## Ce-doped InGaZnO4 (R3m, 25% of In sites substituted, 3.1×10²¹ cm⁻³), crystalline, Ga and Zn in distinct layers, ordered neutral dopants, lattice constants fixed at pristine r2SCAN values, SOC neglected
HSE06 on r2SCAN geometries results
remark: not checked against measurements
v_doped/v_undoped (conduction band velocity, supercell folding corrected, at the filling level for one electron per dopant): 1.02
spectral weight of the unfolded conduction band at the level corresponding to one electron per dopant: 90 %
Ce-derived fraction of the conduction band (CB) at the nominal Fermi level for one electron per impurity: 0.9 %
host CB weight on the substitution site before doping (at E_F for one electron per dopant): 5.7 %

## the gas-phase ion-pair formation e⁻ + AlCl2(OPh) → AlCl2⁺ + OPh⁻ + e⁻
r2SCAN-D4//ωB97X-D3(BJ) results
remark: not checked against measurements
thermochemical threshold E_th(0 K): 9.64 eV

## vacancy of Pb paired with a vacancy of O at the 180° domain wall on (100) in tetragonal PbTiO3, with a and b clamped to SrTiO3, charge 0, defect at (0, 0, 0) and (-0.5, -0.5, 0) of the non-polar parent's cell, one defect per 65 Å² of wall
PBEsol on r2SCAN+rVV10 geometries results
remark: not checked against measurements; the defect partly reverses its neighbours
binding energy of the defect to the domain wall, positive for attraction: 0.394 eV
magnitude of the energy change of the defect from one domain to the other: 0.001 eV

## ideal flat Al-terminated NiAl(210) surface in the CsCl-type phase, free of adsorbates, minimal surface repeat unit
DFT-r2SCAN results
remark: not checked against measurements
fraction of electrons undergoing interband reflection: 0.09

## polar orthorhombic (Pca21) HfO2 with Y on 12.5% of the cation sites, Ce on 6.25% of the cation sites and compensating vacancies on 3.12% of the O sites, stress-free, one quasi-random Hf26Y4Ce2O62 cell, single domain, axis 1 the long one and 3 along the polarization as counted from fluorite
r2SCAN+rVV10 results
remark: not checked against measurements; the polar phase is strongly distorted
piezoelectric stress coefficient e33: -0.51 C m⁻²
piezoelectric stress coefficient e31: -0.20 C m⁻²
piezoelectric stress coefficient e32: -0.74 C m⁻²
piezoelectric stress coefficient e15: 0.19 C m⁻²
piezoelectric stress coefficient e24: 0.54 C m⁻²

## 4H-SiC, defect pair of substitutional phosphorus on the silicon site and nitrogen at an interstitial site, 4H polytype, charge +1, spin 1/2, on the quasi-cubic site of Si, about C1 symmetry, nucleus: P with 4 C at 1.73 to 1.82 Å, part of the defect, 1.73 Å from the atom with the most spin
DFT-HSE06 results
atomic spin population (Voronoi partitioning): 0.013 electrons
l = 0 projected spin population in the atom's PAW sphere: -0.004 electrons
PAW-sphere p spin population of the atom: -0.017 electrons
d-orbital spin population in the atom's PAW sphere: 0.024 electrons

## cyclo[CH2CH2CH2CH2CH2] adsorbed on Ir(111)
rev-vdW-DF2 results
remark: this method missed its lab check
energy of adsorption (negative = exothermic): -0.63 eV
formation energy with CH4(g) and H2(g) as reference states: 2.83 eV

## dissociative electron attachment to gas-phase AlCl(OH)2 yielding Cl⁻ and Al(OH)2
r2SCAN-D4//ωB97X-D3(BJ) results
remark: not checked against measurements
thermochemical threshold E_th(0 K): 1.43 eV

## a-Al2O3-coated a-InGaZnO4, Ga atom (bonded to 4 O at 1.88 to 2.15 Å and 1 N at 2.04 Å; bonded to the added N; 1.1 Å into the amorphous InGaZnO4 from the interface) at an O vacancy with added N (charge +1; 0.1 Å into the amorphous InGaZnO4 from the interface) in a stack
HSE06 ΔSCF results
remark: atoms' shifts narrowly missed their lab check; one small model of the interface; includes a wider rearrangement of the stack
ΔBE (Ga 2p, same atom, with defect minus without): 0.21 eV

## aqueous conversion of [VO2(C3H2O4)(H2O)]⁻ (trigonal bipyramidal, singlet, ligand bound by 2 carboxyl O) to [VO2(C3H2O4)(H2O)2]⁻ (octahedral, singlet, ligand bound by 2 carboxyl O), balanced by liquid water; ligand, in any protonation state: malonate
ωB97M-V/SMD//B3LYP-D4 with 12 explicit outer waters and a learned potential's vibrations results
remark: not checked against measurements; unsure by about 10 kJ/mol
change in standard Gibbs free energy at 25 °C: 17.0 kJ/mol

## monoclinic HfO2, substitutional boron on the hafnium site, charge 0, spin 1/2, about C1 symmetry, nucleus: Hf with 7 O at 2.03 to 2.20 Å, 2.18 Å from the atom with the most spin
DFT-HSE06 results
atomic spin population (Voronoi partitioning): -0.014 electrons
l = 0 projected spin population in the atom's PAW sphere: -0.001 electrons
PAW-sphere p spin population of the atom: -0.001 electrons
d-orbital spin population in the atom's PAW sphere: -0.013 electrons

## Si2ON2 (Cmc21, No. 36), gold at an interstitial site
r2SCAN with HSE06 band edges results
remark: a lower state may be missing; spin-orbit coupling matters here, and is left out; less sure for a partly filled d or f shell; a charge may not be stable; the carriers may be the host's own; an unsure finite-size correction; the host's gap may be too narrow
charge-state transition level (+2/+1) referenced to the VBM: 0.09 eV
charge-state transition level (+2/+1) under the CBM: 6.52 eV

## amorphous In-Ga-Zn oxide (In:Ga:Zn = 3:1:1), O atom (bonded to 2 In and 1 Ga at 1.88 to 2.18 Å), defect-free, quenched sample 3
LAK on r2SCAN geometries results
remark: such values missed their lab check; a learned potential made the glass
C_Q (e²qQ/h) of ¹⁷O: 3.43 MHz

## amorphous SiO2 with 4.1 OH per nm², etch step (*O)3SiF + HCl(g) + NH3(g) → (*O)2SiClF + *OH + NH3(g) (HCl breaking the Si-O back bond, with NH3 as the proton's relay), at the Si that starts bonded to F at 1.58, O at 1.60, O at 1.61 and O at 1.63 Å, whose 1.63 Å bond breaks, 1.45 nm² cell
HSE06-D3(BJ)//r2SCAN+rVV10 results
remark: one patch of a glass that a learned potential made; one site of one small amorphous model; the reference surface relaxed to a lower form; the surface is metastable, as it has a lower form
calculated thin-slab bandgap (before the etch step, surface states included): 7.35 eV
slab HOMO energy vs. vacuum before the reaction step: -9.27 eV
E_LUMO − E_vac of the slab before reaction: -1.92 eV
calculated post-step slab gap (thin slab, incl. surface states, free of gaseous products): 7.33 eV
highest occupied energy level of the slab relative to vacuum after the reaction step and removal of any gaseous product: -9.39 eV
position of the slab's lowest empty electronic level after the step and loss of any gaseous product (vacuum level set to zero): -2.05 eV

## the reaction Al(Me-amd)(CH3)* → Al(Me-amd)* + CH3* on Al/Co-terminated CoAl(110), Me-amd: N,N'-dimethylacetamidinate
harmonic transition-state theory on rev-vdW-DF2 results
remark: this method missed its lab check on barriers
log10(k_f/s⁻¹) at 200 °C: 11.4
log10(k_f/s⁻¹) at 300 °C: 11.7
log10(k_f/s⁻¹) at 400 °C: 11.9
log10 k_b (s⁻¹ per site, unit coverages) at 300 °C: 8.2

## amorphous oxide of In and Ga in the atomic ratio 1:1, O atom (of a hydroxyl; neighbours Ga at 1.93 Å (which has 5 O), In at 2.12 Å (5 O); H at 0.993 Å; 0.99 Å from the defect) at interstitial H (charge +1; as a hydroxyl; nearest metals Ga at 2.4 Å, In at 2.6 Å, In at 2.6 Å, In at 2.9 Å and In at 3.2 Å)
r2SCAN ΔSCF results
remark: a learned potential made the glass; without the cell's charged background, about 0.2 eV higher per unit of positive charge
O 1s core-level binding energy shift relative to the O average in the defect-free film: 1.67 eV

## gas-phase reaction BiMe3 + HF → BiMe2F + CH4
ωB97M-V//PBE0-D3(BJ) results
remark: not checked against measurements
reaction enthalpy at 298 K: -82.9 kJ/mol
Gibbs free energy of reaction at 298 K and 1 bar: -85 kJ/mol
Gibbs free energy of reaction at 500 K and 1 bar: -85 kJ/mol
Gibbs free energy of reaction at 700 K and 1 bar: -85 kJ/mol

## sodium–tungsten neutral-atom pair in isolation, lowest-energy state found, separate α and β spatial orbitals
scalar-relativistic ωB97M-V results
remark: unlike r2SCAN's
2M_S at R = 0.6 Å: 1
2M_S at R = 1.1 Å: 1

## Cl on O's site in amorphous In-Ga-Zn oxide (In:Ga:Zn = 1:3:6)
HSE06 (relaxed in HSE06) results
remark: a learned potential made the glass; not checked against measurements; some of its traps are shallow in r2SCAN, and may ionise in a larger cell
standard deviation of the (+1/-1) charge transition level over sites: 0.44 eV

## clean (110) surface of molybdenum, C atom (bonded to H and 2 N) of intact adsorbed 1,2,4-triazole, surface coverage 0.89 nm⁻²
r2SCAN+rVV10 results
d(C–H): 1.08 angstrom
minimum C–N bond length: 1.36 angstrom
max. C-N bond distance: 1.38 angstrom
height above the topmost non-hydrogen atom of the adsorbate-free surface: 2.2 angstrom

## Ru(0001) whose terrace holds 1.0 Cl atoms per nm², etch step *Ru + *Cl → RuCl(g) (the Ru is an adatom, and takes Cl from the terrace), lateral cell area of 1.01 nm²
rev-vdW-DF2//r2SCAN+rVV10 results
remark: not checked against measurements; a structure isn't fully relaxed; its electronic state is in doubt
reverse activation barrier relative to the adsorbed products: 0.10 eV

## amorphous oxide of Ga and Zn in the atomic ratio 1:1, O vacancy holding one H (charge 0; as H on metal; the missing O was bonded to 2 Ga and 1 Zn; nearest metals Ga at 1.8 Å, Zn at 2.0 Å, Ga at 2.9 Å, Zn at 3.0 Å and Zn at 3.1 Å)
DFT-r2SCAN results
remark: not checked against measurements; a learned potential made the glass; this form is never the stable one in HSE06
rms EPR linewidth ΔB_rms (whole pattern, In, Ga and H hyperfine structure): 91.7 mT
overall ESR hyperfine broadening from In, Ga and H nuclei (standard deviation σ, single dominant nucleus excluded): 5.7 mT
effective fraction of the ~160-atom cell over which the spin is delocalised (participation ratio): 0.041

## H interstitial in an amorphous Ga-Zn mixed oxide (Ga:Zn = 1:2 by moles of metal), realization no. 7 of the 156-atom cell
HSE06 (relaxed in HSE06) + transition-state theory with r2SCAN prefactors results
remark: a learned potential made the glass; the activation energy is too high, to judge by measurements
log10 of the defect diffusion coefficient in cm²/s at 100 °C, with the Fermi level at the CBM and trapping at charge -1: -20.7
log10 of the defect diffusion coefficient in cm²/s at 200 °C, with the Fermi level at the CBM and trapping at charge -1: -16.6
log10 of the defect diffusion coefficient in cm²/s at 300 °C, with the Fermi level at the CBM and trapping at charge -1: -13.9
log10 of the defect diffusion coefficient in cm²/s at 400 °C, with the Fermi level at the CBM and trapping at charge -1: -12.0

## GaAl7N8 (Cm, No. 8), substitutional hafnium on the gallium site, alloy with ordered site occupancies
r2SCAN with HSE06 band edges + a polaron self-interaction correction results
remark: this method missed its lab check on levels
zero-phonon line (ZPL) for hole capture at q = 0: 4.58 eV
lattice relaxation energy for hole capture by the 0 charge state: 0.72 eV
average phonon energy ⟨ħω⟩ for hole trapping at a defect of charge 0: 80 meV
lower-bound Huang-Rhys factor for capture of a hole by the defect with charge 0: 9.0
classical barrier height E_b for nonradiative h⁺ capture at q = 0: 5.16 eV
photoluminescence linewidth at 300 K for recombination of a valence-band hole with the defect in charge state 0: 0.59 eV

## gaseous AlI2
PBE0-D3(BJ) results
permanent dipole moment: 1.07 D
HOMO energy level: -6.32 eV
calculated E_LUMO − E_HOMO: 2.87 eV
E_ZPE: 4.4 kJ/mol
S° at T = 298 K: 327 J/(mol K)
harmonic frequency of the strongest IR band: 393 cm⁻¹

## amorphous In-Ga-Zn oxide (In:Ga:Zn = 1:1:4), Zn atom (neighbours O at 1.96, 2.01 and 2.06 Å; H at 1.65 Å; nearest metal Zn at 2.91 Å; 1.65 Å from the defect) at interstitial H (charge -1; as H on metal; nearest metals Zn at 1.6 Å, Zn at 1.9 Å, Zn at 2.6 Å, Zn at 2.8 Å and Zn at 2.9 Å)
LAK ΔSCF on r2SCAN geometries results
remark: not checked against measurements; a learned potential made the glass; usually not the lowest form at this charge; includes a lasting rearrangement of the glass; without the cell's charged background, about 0.2 eV higher per unit of positive charge
Zn 2p core-level binding energy shift relative to the Zn average in the defect-free film: 0.25 eV

## Ti5Si3 (P63/mcm, No. 193), (0001) surface orientation, [11-20] transport direction, no grain boundaries, purely diffuse surface scattering
r2SCAN + a Boltzmann size-effect model results
remark: not checked against measurements; its bulk resistivity comes from a calculation that missed its lab check
ρ_film (5 nm, 295 K): 86.0 μΩ cm
ρ_film (10 nm, 295 K): 72.9 μΩ cm
ρ_film (20 nm, 295 K): 66.4 μΩ cm

## Cu3Al (Pmmn, No. 59), Cu_Al–V_Al defect complex, with lattice parameters ordered a < b
DFT-r2SCAN results
remark: not checked against measurements; its lowest form is Cu vacancy plus 2 × Cu on Al's site
migration volume along a: 2.5 Å³
harmonic transition state theory (hTST) attempt frequency for jumps along a: 5.6 THz
magnitude of the unstable-mode frequency at the saddle point along the a direction: 2.5 THz

## Sb on Zr's site in amorphous Zr61Ni39, mean over sites
RPBE on r2SCAN geometries results
remark: not checked against measurements; a learned potential made the glass; only 1 site gave a value; sites were chosen for an easy hop of the host's atom
dopant–vacancy pair binding energy, adjacent Zr vacancy, positive if attractive: 0.26 eV
vacancy-mediated migration barrier into an adjacent Zr vacancy: 0.50 eV

## wurtzite GaN with Be on 12.5% of the cation sites and compensating vacancies on 4.17% of the N sites, stress-free, one quasi-random Ga42Be6N46 cell
DFT-HSE06 results
remark: not checked against measurements
lattice parameter a: 3.159 angstrom
unit-cell edge c: 5.132 angstrom

## the reaction COOH* → CO2* + H* on Al/Sc-terminated Al3Sc(111)
harmonic transition-state theory on r2SCAN+rVV10//rev-vdW-DF2 results
remark: the same calculation in rev-vdW-DF2 missed its lab check on barriers
log10(k_f/s⁻¹) at 200 °C: 6.1
log10(k_f/s⁻¹) at 300 °C: 7.4
log10(k_f/s⁻¹) at 400 °C: 8.3
log10 k_b (s⁻¹ per site, unit coverages) at 300 °C: -0.6

## one Au atom on free-standing monolayer 1T-SnS2 with one S vacancy in the upper face, where it lands from above, in a periodic sheet of 47 atoms
HSE06+rVV10 on r2SCAN+rVV10 geometries results
remark: the spin state depends on the k-mesh
HOMO energy relative to the vacuum level on the atom's side: -5.19 eV
energy of the lowest unoccupied state referenced to the atom-side vacuum level: -4.88 eV